DFT results

am-InGaZnO₄, O atom (bonded to 2 In and 1 Ga; 3.48 Å from the defect) at interstitial H (charge -1; as H on metal; nearest metals Ga at 1.5 Å, Zn at 2.3 Å, Ga at 2.5 Å, Ga at 2.9 Å and Zn at 3.0 Å); DFT-r2SCAN (remark: such values missed their lab check; a learned potential made the glass; the structure isn't a minimum in HSE06; usually not the lowest form at this charge); NQCC C_Q for ¹⁷O 1.79 MHz; η (EFG) 0.39
zinc-blende SiGe in F-43m, vacancy of Ge next to interstitial F, an ordered alloy, charge -2, spin 1/2, about Cs symmetry, nucleus: Si with 4 Ge at 2.39 to 2.41 Å, 2.39 Å from the atom with the most spin, mean of 2 alike; PBEsol on HSE06 geometries; spin density integrated over the atom's Voronoi cell 0.028 electrons
dissociative (e,2e) ionization of gas-phase MoCl₅(NH₂) to NH₂⁺ and neutral MoCl₅; B2GP-PLYP-D3(BJ)//ωB97X-D3(BJ) (remark: not checked against measurements); reaction threshold energy from thermochemistry at 0 K 12.82 eV
single gas-phase pair of neutral Rb and Pd atoms, lowest state found, head-on (180° c.m. scattering), c.m. energies; scalar-relativistic r²SCAN (remark: not checked against measurements); closest-approach distance at 1000 eV 0.665 Å; closest-approach distance at 3000 eV 0.4715 Å
Mo_2 cluster supported on a WSe₂ monolayer, unreacted on the surface; DFT-PBEsol (remark: the same calculation in r2SCAN+rVV10 missed its lab check; rests on an intact structure that is metastable against reacting with the surface); energy of the heaped or upright form less the flat-lying form 0.20 eV
gas-phase dissociation ZnMe(GeH3)⁺ → ZnMe + GeH3⁺; ωB97M-V//ωB97X-D3(BJ) (remark: not checked against measurements); reaction energy for dissociation at 0 K 2.21 eV
pristine W(110), reaction Hf(NMe2)4 → Hf(NMe2)3* + NMe2* (Hf(NMe2)4 = tetrakis(dimethylamido)hafnium) at a full inhibitor layer of pyrrole (bound by pyrrole → C4H4N* + ½ H2; 4.7 per nm²), less one molecule per cell,, A = 1.48 nm² per cell; optB88-vdW//r²SCAN+rVV10 (remark: not checked against measurements); transition-state level, with the zero of energy at the separated reactants 0.75 eV; energy barrier with respect to the adsorbed state 2.07 eV; transition-state energy difference between the inhibited and uninhibited surfaces (inhibited − uninhibited, each at its best site) 3.71 eV; energy of the adsorbed products relative to the separated reactants 0.17 eV
F-atom loss on electron ionization of gaseous CdF₂ (products: CdF⁺ + F + 2 e⁻); r²SCAN-D4//ωB97X-D3(BJ) (remark: not checked against measurements); reaction threshold energy from thermochemistry at 0 K 13.57 eV
β-Ga₂O₃ in C2/m, Zn substituting for Ga, charge +1, spin 1, on the Ga site with 4 O at a mean 1.84 Å, about Cs symmetry, nucleus: Ga with 6 O at 1.93 to 2.09 Å, 3.36 Å from the atom with the most spin, mean of 2 alike; r²SCAN on HSE06 geometries; ⁶⁹Ga quadrupolar coupling constant C_Q -14.8 MHz; spin density integrated over the atom's Voronoi cell -0.003 electrons
gaseous CH3CHF2, name: 1,1-difluoroethane; ωB97X-D3(BJ); zero point energy (ZPE) 1.658 eV; lowest harmonic vibrational frequency 239 cm⁻¹; harmonic wavenumber of the highest-frequency mode 3172 cm⁻¹
dipolar dissociation (DD) channel e⁻ + CHClI₂ → H⁻ + [CClI₂]⁺ + e⁻ (gas phase); PBE0-D3(BJ)//ωB97X-D3(BJ) (remark: not checked against measurements); reaction threshold energy from thermochemistry at 0 K 10.76 eV
near-interface oxygen vacancy in the a-Al₂O₃/ZnO(112̄0) stack, 3.8 Å into the ZnO from interface 1, total charge +1, reaction: H in the O vacancy → the vacancy + H on a nearby anion; r²SCAN + harmonic transition-state theory (remark: one path at one site in one model; only H's modes are counted; no tunnelling; not checked against measurements); deuterium kinetic isotope effect (k_H/k_D) on the forward rate constant at 125 °C 1.4; deuterium kinetic isotope effect (k_H/k_D) on the forward rate constant at 400 °C 1.4
reaction Rh(acac)(CO)2(g) + 6 H2O(g) → Rh(s) + 3 CO2(g) + 4 CO(g) + 19/2 H2(g), acac: acetylacetonate; ωB97M(2) with measured sublimation enthalpies (remark: the same calculation in ωB97M-V missed its lab check); Δ_rH(298 K) 5.11 eV
Y–Ti co-doped polar o-phase Hf₀.₅Zr₀.₅O₂ (Pca2_1) with Y on 6.25% and Ti on 3.12% of cation sites, compensated by vacancies on 1.56% of O sites, cell and ions relaxed to zero stress, single Zr₁₅Hf₁₄Y₂TiO₆₃ SQS cell; DFT-HSE06 (remark: not checked against measurements); calculated band gap (counting any defect levels) 4.46 eV
alpha-quartz SiO₂ in P3₂21, defect pair of an O interstitial and C substituting for Si, charge 0, atom: O with 1 C at 1.41 Å and 1 O at 1.46 Å, part of the defect; HSE06 ΔSCF on r²SCAN geometries (remark: such values missed their lab check); O 1s XPS chemical shift relative to the defect-free host 1.71 eV
antipolar Pbca phase of HfO₂ with 6.25% of the cations replaced by Al, another 3.12% by Si and 1.56% of the O atoms removed for charge compensation, cell and ions relaxed to zero stress, single Hf₂₉Al₂SiO₆₃ SQS cell; DFT-PBEsol (remark: not checked against measurements); relative energy with respect to the ferroelectric Pca2_1 phase 9.4 meV per formula unit
Ca₂InN in Cmcm, r2SCAN cell and atomic positions, with b > c > a; DFT-HSE06; ρλ along the a axis at constant λ 19.4 ×10⁻¹⁶ Ω m²; resistivity–mean free path product for transport along b, constant-λ approximation 619 ×10⁻¹⁶ Ω m²; resistivity–mean free path product for transport along c, constant-λ approximation 35.0 ×10⁻¹⁶ Ω m²; product of bulk resistivity and electron mean free path ρ_0λ (constant λ, conductivity averaged over directions) 36.7 ×10⁻¹⁶ Ω m²
*AlClF₂ → *AlF₂ + *Cl on the Al/Rh-terminated RhAl(110) facet; r²SCAN+rVV10//rev-vdW-DF2 (remark: the same calculation in rev-vdW-DF2 missed its lab check); activation energy (E_a) relative to the adsorbed reactant state 0.19 eV; transition-state energy referenced to the vapor-phase reactant -2.11 eV
Al(CH3CH(CH2)CH3)2(CH3) adsorbed on Al-terminated Al3Ti(110); optB88-vdW//rev-vdW-DF2 (remark: the same calculation in rev-vdW-DF2 missed its lab check on binding energies; some starts fell apart, so it may be short-lived); G_ads (harmonic), 10 Pa, 200 °C 0.42 eV; G_ads (harmonic), 10 Pa, 300 °C 0.73 eV; G_ads (harmonic), 10 Pa, 400 °C 1.03 eV
a-SiBCN containing 8 at.% H (Si₂₈B₂₄N₅₄C₈H₁₀ cell), reaction Si-C + H2 → Si-H + H-C of one molecule with one Si-C bond, attack on Si bonded to 2 N and 2 C, cleaving one typical 1.9 Å bond to C that carries 2 B and 2 Si, at 95°, 115° and 130° to that bond; transition-state theory on r²SCAN+rVV10 (remark: not checked against measurements; the glass is a bond-switching model; other bonds change too; no tunnelling or back reaction); base-10 logarithm of the ZPE-inclusive rate prefactor in s⁻¹ at 25 °C 14.1; base-10 logarithm of the ZPE-inclusive rate prefactor in s⁻¹ at 400 °C 13.5; base-10 logarithm of the ZPE-inclusive rate prefactor in s⁻¹ at 900 °C 13.3
gaseous PtO(OH), name: hydroxooxoplatinum; ωB97M-V//ωB97X-D3(BJ); Pt 5d character of the excess-electron orbital in the relaxed anion 58 %; O 2p character of the excess-electron orbital in the relaxed anion 41 %; excess-electron orbital RMS radius (optimised anion) 1.5 Å
La–Gd co-doped polar o-phase HfO₂ (Pca2_1) with La on 6.25% and Gd on 6.25% of cation sites, compensated by vacancies on 3.12% of O sites, fully relaxed, one Hf₂₈La₂Gd₂O₆₂ special quasirandom structure (SQS), single-domain, x_1 along the long axis and x_3 along P, with P referenced to fluorite; DFT-HSE06 (remark: not checked against measurements; the polar phase is strongly distorted); piezoelectric coefficient d33 -0.8 pm/V; piezoelectric coefficient d31 0.1 pm/V; piezoelectric coefficient d32 -2.0 pm/V; piezoelectric coefficient d15 0.5 pm/V; piezoelectric coefficient d24 10.8 pm/V; effective thin-film piezoelectric constant d33,f, clamped in plane, along c -1.48 pm/V
bare Cu(111), reaction RuO4 → RuO4* (between the inhibitors) at a full inhibitor layer of butanoic acid (bound by nPrCOOH → C4H7O2* + ½ H2; 6.1 per nm²), 1.48 nm² cell; r²SCAN+rVV10 (remark: not checked against measurements; the adsorbed precursor is ionized, so this holds only at about one per cell; the inhibitors move aside, over an unknown barrier; the top may be a constrained point on the way into the layer); energy barrier with respect to the adsorbed state 1.57 eV
diamond cubic Si in Fd3̄m, defect pair of the F interstitial and substitutional Te, energetically preferred configuration in each charge state; DFT-HSE06 (remark: unreliable, as a carrier is only weakly bound); biaxial strain coefficient of the formation energy, (001) plane, tensile strain positive, charge state q = 0 -151 meV/%; rate of change of the formation energy with uniaxial-stress tensile strain along [110], q = 0, lowest value over orientations -84 meV/%; highest slope of formation energy vs. tensile strain among defect orientations, uniaxial stress along [110], charge 0 -57 meV/%
hexagonal La2O3 in P-3m1, Ni on La's site, in its lowest form at each charge; DFT-HSE06 (remark: not checked against measurements); (-1/-2) CTL above the VBM 3.58 eV; linear pressure coefficient of ε(-1/-2) − E_VBM 39 meV/GPa; pressure dependence of the (-1/-2) level depth below E_C, d(E_C − E_T)/dP -34 meV/GPa
amorphous InGaO_x (In/Ga = 2/1), O atom (bonded to 3 In and 1 Ga; 2.59 Å from the defect) at interstitial H (charge -1; as H on metal; nearest metals In at 1.9 Å, Ga at 2.4 Å, In at 2.6 Å, Ga at 2.9 Å and In at 3.0 Å); HSE06 on r²SCAN geometries (remark: such values missed their lab check; a learned potential made the glass; usually not the lowest form at this charge); NQCC C_Q for ¹⁷O -3.84 MHz
gas-phase reaction Ir(MeCp)(cod) + H2 → IrH(cod) + MeCpH, cod: 1,5-cyclooctadiene; ωB97M-V//PBE0-D3(BJ) (remark: not checked against measurements); ΔH_rxn at 298 K 243.7 kJ mol⁻¹; reaction free energy at 298 K and 1 bar 220 kJ mol⁻¹; reaction free energy at 500 K and 1 bar 203 kJ mol⁻¹; reaction free energy at 700 K and 1 bar 187 kJ mol⁻¹
amorphous In-Ga-Zn oxide (In:Ga:Zn = 2:1:1), In atom (neighbours O at 2.05, 2.14, 2.17, 2.32, 2.42 and 2.42 Å; nearest metal Zn at 3.19 Å; 2.65 Å from the defect) at interstitial H (charge +1; as a hydroxyl; nearest metals In at 2.6 Å, In at 2.7 Å, In at 2.7 Å, Zn at 2.8 Å and Ga at 3.2 Å); HSE06 on r²SCAN geometries (remark: such values missed their lab check, which had only other elements; a learned potential made the glass); ¹¹⁵In NQCC (C_Q) -347 MHz; η (EFG) 0.64
decomposition of SiHF* into SiF* and H* over Si/Ti-terminated TiSi₂(131) in the C54 phase (lattice constants ordered a < b < c); harmonic transition-state theory on RPBE//rev-vdW-DF2; log10(k_1/s⁻¹), forward step, T = 200 °C 9.6; log10(k_1/s⁻¹), forward step, T = 300 °C 10.3; log10(k_1/s⁻¹), forward step, T = 400 °C 10.8; 300 °C reverse rate constant per site at unit coverages, log10(k/s⁻¹) 11.5
zinc blende InP, Cd substituting for In, defects of charge -1 at 1 × 10²⁰ cm⁻³, no scattering by free electrons or holes; PBEsol (partly with r²SCAN force constants) + T-matrix and Boltzmann transport (remark: the same calculation in r2SCAN missed its lab check on dopants that give free carriers); phonon thermal conductivity at 300 K with the defect's mass mismatch but unchanged force constants 51.0 W/mK
the gas-phase dissociation Ta(SH)3 → Ta(SH)2 + SH; B2GP-PLYP-D3(BJ)//ωB97X-D3(BJ) (remark: not checked against measurements; a ground state's spin is unsure; spin-contaminated; the neutral has a lower form); bond dissociation energy (BDE) at 0 K 4.01 eV
SiC in F-43m, B on C's site at the intrinsic stacking fault on (111), charge -1, relative to its site in the bulk on the polar fault's lower-energy side; PBEsol on rescaled r²SCAN geometries (VASP) (remark: not checked against measurements; uncertain by about 0.01 eV from the potential step across the fault); segregation energy E_seg (negative if favourable) in locally hexagonal stacking, 0.3 Å from the fault centre on the anion-face side 0.057 eV; site energy at 2.2 Å from the fault center toward the cation face (hexagonal stacking) 0.209 eV; segregation energy E_seg (negative if favorable) in locally cubic stacking, 2.8 Å from the fault center on the anion-face side -0.036 eV